We ran LC-ωPBE-D3(BJ)/SMD//B3LYP-D4 with no outer waters and a literature proton hydration energy on the ionization of [Ru(H2O)6]²⁺ in water to H⁺ and the conjugate base [Ru(OH)(H2O)5]⁺ (remark: the same calculation in ωB97M-V/SMD missed its lab check; the method's mean absolute error on like measurements is 4.1 log units) and found that its dissociation constant (pKa, 25 °C) is 11.6.
When the aqueous acid–base equilibrium [NbO(O2)(OH)(H2O)3] ⇌ H⁺ + [NbO(O2)(OH)2(H2O)2]⁻ (ligand, in any protonation state: peroxide) is calculated with DLPNO-CCSD(T)/CBS//B3LYP-D4 plus ωB97M-V/SMD solvation with no outer waters and a literature proton hydration energy (remark: the same calculation in ωB97M-V/SMD missed its lab check; the method's mean absolute error on like measurements is 4.4 log units), the dissociation constant (pKa, 25 °C) is 6.0.
We ran PBE0-D3(BJ)/SMD//B3LYP-D4 with no outer waters and a literature proton hydration energy on the ionization of [W(OH)2(H2O)4]²⁺ in water to H⁺ and the conjugate base [W(OH)3(H2O)3]⁺ (remark: the same calculation in ωB97M-V/SMD missed its lab check; the method's mean absolute error on like measurements is 4.1 log units) and found that its dissociation constant (pKa, 25 °C) is -2.2.
We ran ωB97M-V/SMD//B3LYP-D4 with no outer waters and a literature proton hydration energy on the aqueous acid–base equilibrium [HfCl3(OH)(H2O)2] ⇌ H⁺ + [HfCl3(OH)2(H2O)]⁻ (remark: this method missed its lab check; the method's mean absolute error on like measurements is 4.1 log units) and found that its dissociation constant (pKa, 25 °C) is -0.7 and its ΔG°_rxn(25 °C) is -4.0 kJ/mol.
We ran ωB97M-V/SMD//B3LYP-D4 with no outer waters and a literature proton hydration energy on the aqueous equilibrium C6H21N4³⁺ ⇌ C6H20N4²⁺ + H⁺ (ligand, in any protonation state: triethylenetetramine) (remark: this method missed its lab check; the method's mean absolute error on like measurements is 3.0 log units) and found that its dissociation constant (pKa, 25 °C) is 2.8 and its ΔG°_rxn(25 °C) is 15.9 kJ/mol.
We ran PBE0-D3(BJ)/SMD//B3LYP-D4 with 12 explicit outer waters on the aqueous equilibrium [Ce(NH3)(H2O)8]⁴⁺ ⇌ [Ce(NH3)(OH)(H2O)7]³⁺ + H⁺ (remark: the same calculation in ωB97M-V/SMD missed its lab check; the method's mean absolute error on like measurements is 2.2 log units) and found that its dissociation constant (pKa, 25 °C) is -4.1.
We ran ωB97M-V/C-PCM//B3LYP-D4 with no outer waters and a literature proton hydration energy on aqueous dissociation ([Y(OH)(H2O)7]^2+ = [Y(OH)2(H2O)5]^+ + H2O + H^+) (remark: the same calculation in ωB97M-V/SMD missed its lab check) and found that its dissociation constant (pKa, 25 °C) is 7.0.
We ran r2SCAN-D4/SMD//B3LYP-D4 with 12 explicit outer waters on the ionization of [In(C2H7O7P2)(H2O)4]²⁺ in water to H⁺ and the conjugate base [In(C2H6O7P2)(H2O)4]⁺ (ligand, in any protonation state: 1-hydroxyethane-1,1-diphosphonate) (remark: the same calculation in ωB97M-V/SMD missed its lab check; the method's mean absolute error on like measurements is 2.6 log units) and found that its dissociation constant (pKa, 25 °C) is -1.2.
When the solution-phase equilibrium [FeCl(H2O)5]⁺ ⇄ [FeCl(OH)(H2O)4] + H⁺ (solvent: water) is calculated with r2SCAN-D4/SMD//B3LYP-D4 with 12 explicit outer waters (remark: the same calculation in ωB97M-V/SMD missed its lab check; the method's mean absolute error on like measurements is 2.6 log units), the dissociation constant (pKa, 25 °C) is 5.7.
When the aqueous equilibrium [In(C6H5N3)(H2O)5]³⁺ + H2O ⇌ [In(C6H4N3)(H2O)6]²⁺ + H⁺ (ligand, in any protonation state: benzotriazole) is calculated with r2SCAN-D4/SMD//B3LYP-D4 with no outer waters and a literature proton hydration energy (remark: the same calculation in ωB97M-V/SMD missed its lab check; the method's mean absolute error on like measurements is 4.0 log units), the dissociation constant (pKa, 25 °C) is 2.9.
We ran ωB97M-V/C-PCM//B3LYP-D4 with no outer waters and a literature proton hydration energy on the aqueous equilibrium [In(C2H7NO)(H2O)4]³⁺ ⇌ [In(C2H7NO)(OH)(H2O)3]²⁺ + H⁺ (ligand, in any protonation state: ethanolamine) (remark: the same calculation in ωB97M-V/SMD missed its lab check) and found that its dissociation constant (pKa, 25 °C) is -6.9.
We ran ωB97M-V/C-PCM//B3LYP-D4 with no outer waters and a literature proton hydration energy on the aqueous equilibrium [Ni(OH)2(H2O)4]⁺ ⇌ [Ni(OH)3(H2O)3] + H⁺ (remark: the same calculation in ωB97M-V/SMD missed its lab check) and found that its dissociation constant (pKa, 25 °C) is 3.5.
When the ionization of [Sc(HO2)(H2O)5]²⁺ in water to H⁺ and the conjugate base [Sc(HO2)(OH)(H2O)4]⁺ (ligand, in any protonation state: peroxide) is calculated with ωB97M-V/SMD//B3LYP-D4 with 12 explicit outer waters plus a DLPNO-CCSD(T) correction found without them (remark: the same calculation in ωB97M-V/SMD missed its lab check; the method's mean absolute error on like measurements is 1.9 log units), the dissociation constant (pKa, 25 °C) is 2.9.
We ran LC-ωPBE-D3(BJ)/SMD//B3LYP-D4 with no outer waters and a literature proton hydration energy on the aqueous acid–base equilibrium [Ni(OH)2(H2O)4] ⇌ H⁺ + [Ni(OH)3(H2O)3]⁻ (remark: the same calculation in ωB97M-V/SMD missed its lab check; the method's mean absolute error on like measurements is 4.1 log units) and found that its dissociation constant (pKa, 25 °C) is 17.7.
We ran ωB97M-V/SMD//B3LYP-D4 with no outer waters and a literature proton hydration energy on the aqueous equilibrium [NiCl(H2O)5]⁺ ⇌ [NiCl(OH)(H2O)4] + H⁺ (remark: this method missed its lab check; the method's mean absolute error on like measurements is 4.1 log units) and found that its dissociation constant (pKa, 25 °C) is 11.0 and its ΔG°_rxn(25 °C) is 62.8 kJ/mol.
We ran DLPNO-CCSD(T)/CBS//B3LYP-D4 plus ωB97M-V/SMD solvation with no outer waters and a literature proton hydration energy on the acid dissociation [Cu(NO3)(H2O)3] ⇌ [Cu(NO3)(OH)]⁻ + H⁺ + 2 H2O in water (ligand, in any protonation state: nitrate) (remark: the same calculation in ωB97M-V/SMD missed its lab check; the method's mean absolute error on like measurements is 4.4 log units) and found that its dissociation constant (pKa, 25 °C) is 3.0.
We ran ωB97M-V/SMD//B3LYP-D4 with no outer waters and a literature proton hydration energy on the aqueous equilibrium [Ga(C2H7O7P2)(H2O)4]²⁺ ⇌ [Ga(C2H6O7P2)(H2O)4]⁺ + H⁺ (ligand, in any protonation state: 1-hydroxyethane-1,1-diphosphonate) (remark: this method missed its lab check; the method's mean absolute error on like measurements is 4.1 log units) and found that its dissociation constant (pKa, 25 °C) is -7.8 and its ΔG°_rxn(25 °C) is -44.8 kJ/mol.
We ran DLPNO-CCSD(T)/CBS//B3LYP-D4 plus ωB97M-V/SMD solvation with no outer waters and a literature proton hydration energy on the aqueous equilibrium C6H11N3O2²⁺ ⇌ C6H10N3O2⁺ + H⁺ (ligand, in any protonation state: L-histidinate) (remark: the same calculation in ωB97M-V/SMD missed its lab check; the method's mean absolute error on like measurements is 3.2 log units) and found that its dissociation constant (pKa, 25 °C) is -0.2.
We ran ωB97M-V/C-PCM//B3LYP-D4 with no outer waters and a literature proton hydration energy on the aqueous acid–base equilibrium [Sb(C2O4)(OH)(H2O)] ⇌ H⁺ + [Sb(C2O4)(OH)2]⁻ (ligand, in any protonation state: oxalate) (remark: the same calculation in ωB97M-V/SMD missed its lab check) and found that its dissociation constant (pKa, 25 °C) is -1.3.
When the aqueous equilibrium [BaCl(H2O)7]⁺ + H2O ⇌ [BaCl(OH)(H2O)7] + H⁺ is calculated with LC-ωPBE-D3(BJ)/SMD//B3LYP-D4 with no outer waters and a literature proton hydration energy (remark: the same calculation in ωB97M-V/SMD missed its lab check; the method's mean absolute error on like measurements is 4.1 log units), the dissociation constant (pKa, 25 °C) is 19.3.
We ran LC-ωPBE-D3(BJ)/SMD//B3LYP-D4 with no outer waters and a literature proton hydration energy on the aqueous equilibrium [AsO3(OH)]²⁻ ⇌ [AsO4]³⁻ + H⁺ (remark: the same calculation in ωB97M-V/SMD missed its lab check; the method's mean absolute error on like measurements is 4.1 log units) and found that its dissociation constant (pKa, 25 °C) is 22.6.
We ran PBE0-D3(BJ)/SMD//B3LYP-D4 with no outer waters and a literature proton hydration energy on the acid dissociation equilibrium [In(C3H4N2)(H2O)5]³⁺ ⇌ [In(C3H4N2)(OH)(H2O)4]²⁺ + H⁺ in water (ligand, in any protonation state: imidazole) (remark: the same calculation in ωB97M-V/SMD missed its lab check; the method's mean absolute error on like measurements is 4.1 log units) and found that its dissociation constant (pKa, 25 °C) is 1.7.
When the aqueous equilibrium [GeF2(OH)3]⁻ + H2O ⇌ [GeF2(OH)4]²⁻ + H⁺ is calculated with ωB97M-V/SMD//B3LYP-D4 with 12 explicit outer waters (remark: this method missed its lab check; the method's mean absolute error on like measurements is 1.6 log units), the dissociation constant (pKa, 25 °C) is 9.7 and the ΔG°_rxn(25 °C) is 55.1 kJ/mol.
We ran PBE0-D3(BJ)/SMD//B3LYP-D4 with no outer waters and a literature proton hydration energy on the aqueous acid–base equilibrium [VOF3(H2O)2] ⇌ H⁺ + [VOF3(OH)(H2O)]⁻ (remark: the same calculation in ωB97M-V/SMD missed its lab check; the method's mean absolute error on like measurements is 4.1 log units) and found that its dissociation constant (pKa, 25 °C) is 1.0.
When the ionization of [CeF(H2O)7]²⁺ in water to H⁺ and the conjugate base [CeF(OH)(H2O)6]⁺ is calculated with ωB97M-V/SMD//B3LYP-D4 with 12 explicit outer waters (remark: this method missed its lab check; the method's mean absolute error on like measurements is 1.6 log units; a structure keeps a stray imaginary mode), the dissociation constant (pKa, 25 °C) is 8.3 and the ΔG°_rxn(25 °C) is 47.3 kJ/mol.
We ran PBE0-D3(BJ)/SMD//B3LYP-D4 with no outer waters and a literature proton hydration energy on the solution-phase equilibrium [Ga(C2O4)(H2O)4]⁺ ⇄ [Ga(C2O4)(OH)(H2O)3] + H⁺ (solvent: water) (ligand, in any protonation state: oxalate) (remark: the same calculation in ωB97M-V/SMD missed its lab check; the method's mean absolute error on like measurements is 4.1 log units) and found that its dissociation constant (pKa, 25 °C) is 0.7.
We ran PBE0-D3(BJ)/SMD//B3LYP-D4 with 12 explicit outer waters on the reaction [WO2Cl2(OH)(H2O)]⁻(aq) ⇌ [WO2Cl2(OH)2]²⁻(aq) + H⁺(aq) (remark: the same calculation in ωB97M-V/SMD missed its lab check; the method's mean absolute error on like measurements is 2.2 log units) and found that its dissociation constant (pKa, 25 °C) is 1.0.
When the acid dissociation equilibrium [Fe(C3H4N2)(H2O)5]³⁺ ⇌ [Fe(C3H4N2)(OH)(H2O)4]²⁺ + H⁺ in water (ligand, in any protonation state: pyrazole) is calculated with LC-ωPBE-D3(BJ)/SMD//B3LYP-D4 with no outer waters and a literature proton hydration energy (remark: the same calculation in ωB97M-V/SMD missed its lab check; the method's mean absolute error on like measurements is 4.1 log units), the dissociation constant (pKa, 25 °C) is -5.7.
When the ionization of [Sc(OH)(H2O)5]²⁺ in water to H⁺ and the conjugate base [Sc(OH)2(H2O)4]⁺ is calculated with ωB97M-V/SMD//B3LYP-D4 with 12 explicit outer waters plus a DLPNO-CCSD(T) correction found without them (remark: the same calculation in ωB97M-V/SMD missed its lab check; the method's mean absolute error on like measurements is 1.9 log units), the dissociation constant (pKa, 25 °C) is 6.8.
We ran r2SCAN-D4/SMD//B3LYP-D4 with 12 explicit outer waters on the aqueous equilibrium [Sc(H2O)7]³⁺ ⇌ [Sc(OH)(H2O)5]²⁺ + H2O + H⁺ (remark: the same calculation in ωB97M-V/SMD missed its lab check; the method's mean absolute error on like measurements is 2.6 log units) and found that its dissociation constant (pKa, 25 °C) is 0.4.
When the ionization of [TiF(OH)(H2O)4]²⁺ in water to H⁺ and the conjugate base [TiOF(H2O)4]⁺ is calculated with LC-ωPBE-D3(BJ)/SMD//B3LYP-D4 with no outer waters and a literature proton hydration energy (remark: the same calculation in ωB97M-V/SMD missed its lab check; the method's mean absolute error on like measurements is 4.1 log units), the dissociation constant (pKa, 25 °C) is -7.0.
We ran r2SCAN-D4/SMD//B3LYP-D4 with no outer waters and a literature proton hydration energy on the dissociation of C2H3N3 into H⁺ and C2H2N3⁻ in aqueous solution (ligand, in any protonation state: 1,2,3-triazole) (remark: the same calculation in ωB97M-V/SMD missed its lab check; the method's mean absolute error on like measurements is 3.4 log units) and found that its dissociation constant (pKa, 25 °C) is 13.7.